{"compound": "Si monovacancy near the interface between Al2O3 and Si(001)", "system": "0.2 Å into the Si from interface 1, the upper (001) face of Si against Al2O3, at a site bonded to 2 O + 2 Si", "method": "DFT-r2SCAN", "remark": "one site in one model; one charge is only metastable; includes a wider rearrangement of the stack; its rebonding leaves an atom further out short of a bond; not converged with the cell's size; the same calculation in HSE06 missed its lab check", "ε(0/-1) − E_VBM, Si [eV]": 1.45}
{"compound": "Ge(100)-(2×1):H (one H on each dimer atom) with 6.3 H per nm² replaced by Cl", "system": "reaction H(surface) + HCl(g) → Cl(surface) + H2(g), 1.28 nm² cell", "method": "HSE06//r²SCAN+rVV10", "remark": "r2SCAN+rVV10 missed its lab check on metals", "cumulative average reaction energy up to this coverage, starting from zero [eV]": -0.42, "avg. reaction energy, initial coverage 4.7 nm⁻², final coverage as stated [eV]": -0.33}
{"compound": "a-Ga-Zn-O (cation ratio Ga:Zn = 1:2)", "system": "Ga atom (bonded to 4 O; 3.45 Å from the defect) at interstitial H (charge +1; as a hydroxyl; nearest metals Ga at 2.5 Å, Zn at 2.5 Å, Zn at 2.8 Å, Ga at 3.0 Å and Zn at 3.3 Å)", "method": "DFT-r2SCAN", "remark": "not checked against measurements; a learned potential made the glass; includes a lasting rearrangement of the glass; without the cell's charged background, about 0.2 eV higher per unit of positive charge; with the core hole its sign may differ", "Ga 1s XPS binding energy shift (initial-state approximation) referenced to the mean of all Ga sites in the defect-free film [eV]": 0.25, "initial-state contribution to the Ga 1s binding energy shift, referenced to the same atom with no defect present [eV]": -0.03}
{"compound": "breakdown of CHCC already adsorbed on Al-terminated NiAl(100) into CHC* and adsorbed C", "method": "harmonic transition-state theory on optB88-vdW//rev-vdW-DF2", "remark": "the same calculation in rev-vdW-DF2 missed its lab check on barriers; a much lower path may exist", "log₁₀ of the forward rate constant kf (s⁻¹) at 200 °C": -8.8, "log₁₀ of the forward rate constant kf (s⁻¹) at 300 °C": -5.0, "log₁₀ of the forward rate constant kf (s⁻¹) at 400 °C": -2.3, "log10 of the reverse reaction rate per site in s⁻¹ at unit coverages and 300 °C": -6.5}
{"compound": "a-InGaZnO (In:Ga:Zn = 1:3:2)", "system": "Zn atom (bonded to 3 O; to 4 O without the defect; 1.77 Å from the defect) at an O vacancy (charge 0; the missing O was bonded to 1 In and 2 Zn; nearest metals Zn at 1.8 Å, In at 1.8 Å, Zn at 1.8 Å, In at 3.4 Å and In at 3.4 Å)", "method": "DFT-r2SCAN", "remark": "not checked against measurements; a learned potential made the glass; with the core hole its sign may differ", "Zn 1s XPS binding energy shift (initial-state approximation) referenced to the mean of all Zn sites in the defect-free film [eV]": 0.73, "initial-state contribution to the Zn 1s binding energy shift, referenced to the same atom with no defect present [eV]": 0.87}
{"compound": "a-Ga-Zn-O (cation ratio Ga:Zn = 5:1)", "system": "O atom (neighbours Ga at 1.79 Å (which has 4 O), Ga at 1.93 Å (5 O), Zn at 2.00 Å (4 O)), defect-free, quenched sample 8, 1 eV broadening, energy scale calibrated to ZnO's measured peak", "method": "LAK with a full core hole on r²SCAN geometries", "remark": "such values missed their lab check; a learned potential made the glass", "leading-edge position of the O K-edge XAS at σ_abs = 0.25 Mb [eV]": 532.20, "centre of gravity of the oxygen K-edge X-ray absorption spectrum over 528–548 eV [eV]": 538.45, "E_peak (O K-edge XAS, peak 1 of 4) [eV]": 534.5, "position of the 2nd of 4 oxygen K-edge absorption peaks [eV]": 536.4, "hν at O K-edge XAS peak 3 of 4 [eV]": 539.3, "O K-edge XANES peak energy (peak 4 of 4) [eV]": 541.2}
{"compound": "2×1-reconstructed Si(100) slab with both atoms of every dimer singly H-terminated", "system": "surface Si atom (bonded to 3 Si, and to Sb of the adsorbate; level with the adsorbate-free surface's top heavy atom) beside the adsorbed product of the step Si-H* + Sb(OEt)3 → Si-Sb(OEt)2* + EtOH, coverage 0.85 per nm²", "method": "r²SCAN ΔSCF on r²SCAN+rVV10 geometries", "remark": "its lab check passed, but had no case like this; the product may have lower forms", "initial-state Si 2p3/2 chemical shift referenced to the substrate signal [eV]": 0.00}
{"compound": "bare Cu(111)", "system": "Si atom (in BrH2Si; bonded to 2 H and Br, and to 3 Cu of the surface) of reacted SiH2Br2 (split into BrH2Si (on Cu) and Br (on Cu)), coverage 1.14 per nm²", "method": "r²SCAN ΔSCF on r²SCAN+rVV10 geometries", "remark": "not checked against measurements; other products may be lower", "work-function-corrected Si 2p3/2 BE shift (adsorbate-free surface Φ added) relative to Si coordinated by 2 H and 2 Br in gas-phase SiH2Br2 [eV]": -3.44, "Si 2p3/2 initial-state CLS (vs. Si bonded to 2 H and 2 Br in gas-phase SiH2Br2, adsorbate-free surface work function added) [eV]": -0.38, "final-state (screening) part of the Si 2p3/2 shift (relative to Si bonded to 2 H and 2 Br in gaseous SiH2Br2, after adding the adsorbate-free surface's work function) [eV]": -3.06}
{"compound": "ZrSi2", "space_group": "Cmcm", "system": "Au_i diffusion, axes c < a < b", "method": "PBEsol on r²SCAN geometries", "remark": "not checked against measurements", "activation energy for migration in the [100] direction [eV]": 1.54, "barrier to migration parallel to the (010) plane [eV]": 1.72, "upper bound on the barrier to 3D long-range migration, Em [eV]": 3.87, "formation energy of the highest transition state for Au migration, referenced to bulk Au [eV]": 3.46}
{"compound": "a-In-Ga-O (cation ratio In:Ga = 1:5)", "system": "Ga atom (bonded to 4 O at 1.81 to 1.85 Å), defect-free, quenched sample 8", "method": "LAK on r²SCAN geometries", "remark": "such values missed their lab check; a learned potential made the glass; the sign means little, as η is near 1", "NQCC C_Q for Ga-71 [MHz]": 6.1}
{"compound": "W5Si3", "space_group": "I4/mcm", "system": "W self-interstitial, in an open site, not as a dumbbell, lowest such form found", "method": "r²SCAN + dilute-defect thermodynamics with r²SCAN vibrations", "remark": "not checked against measurements", "base-10 logarithm of the equilibrium number of defects per lattice site at 400 °C in the stoichiometric compound": -41.9, "log10 of the equilibrium defect site fraction (per lattice site) at 400 °C, 0.2 at.% Si excess": -44.2, "log10 of the equilibrium defect site fraction (per lattice site) at 400 °C, 0.2 at.% W excess": -41.0}
{"compound": "amorphous SiO2 with 4.1 × 10¹⁴ F atoms/cm²", "system": "etch step (*O)SiF3 + *Si-F → *O-*Si + SiF4(g) (SiF4 leaving, with a neighbour's F; once the site has reacted with 2 HF), at the Si that starts bonded to F at 1.56, F at 1.57, F at 1.57 and O at 1.60 Å, whose 1.60 Å bond breaks, 1.45 nm² cell", "method": "transition-state theory on HSE06-D3(BJ)//r²SCAN+rVV10 with a CCSD(T) cluster correction", "remark": "r2SCAN+rVV10 missed its lab check on barriers; one patch of a glass that a learned potential made; one site of one small amorphous model; the surface is metastable, as it has a lower form", "log₁₀ k at 25 °C (barrier crossing, k in s⁻¹)": -49.3, "log₁₀ k at 250 °C (barrier crossing, k in s⁻¹)": -23.3, "log₁₀ k at 600 °C (barrier crossing, k in s⁻¹)": -9.5}